Simulation summary

crystal & space group & functional & result \\
\hline
HfCr2 & Fd-3m & DFT (r2SCAN) & mean Bader atomic volume of hafnium 15.5 Å3; mean Bader atomic volume of chromium 15.8 Å3 \\
corundum-type In2O3 & - & DFT (r2SCAN) & mean Bader atomic volume of indium 12.0 Å3; mean Bader atomic volume of oxygen 13.2 Å3 \\